First-principles data

When S substituting for O (next to 1 Sn) in CaSnO3 [P21/c] (1 in 24) is calculated with r2SCAN+D3(BJ)-ATM, the computed max. energy gap near EF is 2.570 eV and the computed HOMO-LUMO energy gap ΔEHL is 2.570 eV. In experiments on undoped CaSnO3 (perovskite, Pnma), the optical gap is 4.44 eV. We ran HSEsol on the (100) facet of intermetallic CaPt2Ga2 [I4/mmm, No. 139] (8.2 Å thick) and found that its computed energy band gap is 0.00 eV. We ran r2SCAN+rVV10 on the point defect Te_Se (site 8 of 9) in VPt4SSe9 [P3m1, No. 156] (substitution level 1/27) (remark: doubtful: it includes the strain energy of another functional's geometry) and found that its ΔE_sub is 0.16 eV. We ran optPBE-vdW on Te substituting for As in In3AlN3As [Pm] (1 in 4) and found that its mean density of states in a window of roughly ±0.4 eV centred on EF is 0.169 states/eV per atom. When the (110) surface of Sc4ZrNi5 [P4/mmm] (8.8 Å film) is calculated with DFT-r2SCAN, the mean density of states in a window of roughly ±0.2 eV centred on EF is 0.690 states/eV per atom. We ran DFT-PBEsol on the point defect Vac_N^0 (site 4 of 6) in Ga2B5N6As [Cm, No. 8] (periodic cell with 42 atoms) and found that its mean density of states in a window of roughly ±0.4 eV centred on EF is 0.105 states/eV per atom. We ran TM on the point defect Vac_Hf^0 in a sheet of hafnium triselenide (periodic cell with 32 atoms) and found that its computed HOMO-LUMO energy gap ΔEHL is 0.000 eV. When Li substituting for Pd (site 1 of 3) in PtPd5Ag4 [P4/mmm] (1 in 20) is calculated with DFT-r2SCAN, the ΔE_sub is -0.82 eV. When the (101) facet of La2Sc4Ge3O2 [I4/mmm, No. 139] (12.6 Å thick) is calculated with DFT-HSE06, the mean density of states in a window of roughly ±0.2 eV centred on EF is 0.450 states/eV per atom. We ran DFT-HSE06 on a neutral Ca vacancy in Ca2LaAl9 [C2/m] (36-atom cell) and found that its mean density of states in a window of roughly ±0.4 eV centred on EF is 0.386 states/eV per atom. When Mn substituting for Mo in RbMo3S3 [P63/m] (16.7% Mn) is calculated with BLYP (remark: doubtful: the moment doesn't fit the electron count, so bands are partly filled on this k-mesh), the total spin moment per cell is 1.328 μ_B and the largest single-site spin moment (m_max) is 1.720 μ_B. We ran BEEF-vdW on a neutral In-on-Au antisite in BaAuIn2Ge [I4mm] (25-atom cell) and found that its mean density of states in a window of roughly ±0.4 eV centred on EF is 0.336 states/eV per atom. We ran DFT-PBEsol on BaSbAsP [C2] and found that its volume per atom is 27.5 Å³/atom. We ran MS-B86bl on the (11-20) facet of Sc2GeTe [R3m, No. 160] (5.9 Å thick) and found that its mean density of states in a window of roughly ±0.2 eV centred on EF is 0.585 states/eV per atom. When Cd4SeTe2S [Pm, No. 6] is calculated with PET-OMAD-S (machine-learned potential), the isotropic shear modulus μ (Hill approximation) is 13.94 GPa, the isotropic Young's modulus in the Voigt–Reuss–Hill (VRH) scheme is 38.01 GPa, the maximum phonon frequency at Γ (simulation cell) is 250.1 cm⁻¹, the excess enthalpy over a mechanical mixture of Amm2 Cd4SeTe3 and Amm2 Cd4SeS3 is 24.09 meV/atom, the Hill-averaged Poisson ratio is 0.363 and the longitudinal sound velocity vl (polycrystalline) is 3.398 km/s. When Ag2SnFCl5 [I4mm] is calculated with DFT-PBEsol, the volume per atom is 30.2 Å³/atom.